Computed values

With PBEsol, we obtain for tetragonal Ba1 Co1 La1 S4 in I4mm a lowest optical phonon at the zone centre (negative if imaginary) of 60.60 cm⁻¹.